At the PBEsol level, RuTiSi4 (R-3m) shows a formation energy of -0.39 eV per atom.
At the MACE-MPA-0 (machine-learned potential) level, CuAgInSn (P3m1) (+1% biaxial strain in the (10-10) plane) shows an energy relative to the unstrained cell of 0.908 meV/atom and a mean in-plane stress, positive in tension of 0.631 GPa.
At the PBE level, Co3PtSi4 (R3) (+3.6% shear strain between [0001] and [1-100]) shows a density of states within about 0.2 eV of the Fermi level of 0.432 states/eV per atom, an energy relative to the unstrained cell of 3.524 meV/atom and a shear stress of 2.637 GPa.
At the LDA level, MgSn2TeO6 (Fm-3m) shows a hole mass (harmonic mean over directions) of 0.545 m_e.